DFT results

K2CaGeO4 in I-4 / GGA-PBEsol / single-crystal elastic constant C33: 37.45 GPa / single-crystal elastic constant C44: 23.02 GPa / Poisson's ratio (Voigt–Reuss–Hill average): 0.355 / speed of sound (longitudinal, polycrystalline): 4.535 km s⁻¹ / aggregate shear-wave velocity VS: 2.150 km s⁻¹ / Debye temperature derived from elastic moduli: 277.9 K
BaGa2SiN4 in I-42m / GGA-PBEsol / single-crystal elastic constant C33: 151.4 GPa / single-crystal elastic constant C44: 69.35 GPa / Poisson's ratio (Voigt–Reuss–Hill average): 0.320 / speed of sound (longitudinal, polycrystalline): 6.198 km s⁻¹ / aggregate shear-wave velocity VS: 3.189 km s⁻¹ / Debye temperature derived from elastic moduli: 454.4 K
HfTi2S5Se in P3m1 / rVV10 / single-crystal elastic constant C33: 46.05 GPa / single-crystal elastic constant C44: 11.29 GPa / Poisson's ratio (Voigt–Reuss–Hill average): 0.238
Ti3Se4Te2 in P3m1 / rVV10 / single-crystal elastic constant C33: 43.62 GPa / single-crystal elastic constant C44: 12.34 GPa / Poisson's ratio (Voigt–Reuss–Hill average): 0.257
VZn3 intermetallic in P63/mmc / GGA-PBEsol / single-crystal elastic constant C33: 223.3 GPa / single-crystal elastic constant C44: 48.66 GPa / maximum site-projected spin moment: 0.741 Bohr magnetons / Poisson's ratio (Voigt–Reuss–Hill average): 0.295 / speed of sound (longitudinal, polycrystalline): 5.216 km s⁻¹ / aggregate shear-wave velocity VS: 2.812 km s⁻¹
WMoPd4 in P4/mmm / GGA-PBEsol / single-crystal elastic constant C33: 354.7 GPa / single-crystal elastic constant C44: 126.5 GPa / direction-averaged ωp: 6.814 eV / basal-plane Drude plasma energy ħω_p: 7.386 eV / Drude plasma energy ħω_p along the c axis: 5.493 eV / orientationally averaged ρλ figure of merit: 6.511 10⁻¹⁶ Ω m²
scheelite-type BaWO4 in I41/a, started as C2/c / r²SCAN / single-crystal elastic constant C33: 85.33 GPa / single-crystal elastic constant C44: 28.39 GPa / structural energy difference relative to the I41/a form: 0.010 meV/atom / Poisson's ratio (Voigt–Reuss–Hill average): 0.319 / speed of sound (longitudinal, polycrystalline): 3.946 km s⁻¹ / aggregate shear-wave velocity VS: 2.033 km s⁻¹
Ag2AsGaO4 in P-3m1 / GGA-PBEsol / single-crystal elastic constant C33: 377.0 GPa / single-crystal elastic constant C44: 14.47 GPa / Poisson's ratio (Voigt–Reuss–Hill average): 0.375
Ca2PdIn intermetallic in P4/mmm / GGA-PBEsol / single-crystal elastic constant C33: 53.02 GPa / single-crystal elastic constant C44: 29.97 GPa / direction-averaged ωp: 5.804 eV / basal-plane Drude plasma energy ħω_p: 5.600 eV / Drude plasma energy ħω_p along the c axis: 6.192 eV / orientationally averaged ρλ figure of merit: 12.11 10⁻¹⁶ Ω m²
La5YAu4Li2 in I4mm / GGA-PBEsol / single-crystal elastic constant C33: 52.46 GPa / single-crystal elastic constant C44: 18.91 GPa / Poisson's ratio (Voigt–Reuss–Hill average): 0.339 / speed of sound (longitudinal, polycrystalline): 2.854 km s⁻¹ / aggregate shear-wave velocity VS: 1.409 km s⁻¹ / Debye temperature derived from elastic moduli: 158.8 K
scandium aluminum nitride (Sc2AlN) in P63/mmc / HSE06 / single-crystal elastic constant C33: 242.9 GPa / single-crystal elastic constant C44: 83.27 GPa / Poisson's ratio (Voigt–Reuss–Hill average): 0.201 / speed of sound (longitudinal, polycrystalline): 8.268 km s⁻¹ / aggregate shear-wave velocity VS: 5.057 km s⁻¹ / Debye temperature derived from elastic moduli: 658.9 K
PtS in P42/mmc / r²SCAN / single-crystal elastic constant C33: 322.7 GPa / single-crystal elastic constant C44: 29.04 GPa / Poisson's ratio (Voigt–Reuss–Hill average): 0.387 / speed of sound (longitudinal, polycrystalline): 4.364 km s⁻¹ / aggregate shear-wave velocity VS: 1.877 km s⁻¹ / Debye temperature derived from elastic moduli: 238.0 K